M06-SX gives Cd₆S₅Te [R3] (at 3 gigapascals) a computed minimum vertical band gap of 2.074 eV.

r2SCAN+SOC gives AgAlS₂ (silver aluminum sulfide) [Pna2₁] (uniaxial [001] strain of +3%, laterally clamped) a computed minimum vertical band gap of 2.489 eV. Experiment gives unstrained AgAlS2 (chalcopyrite, I-42d) a band gap of 3.13 eV.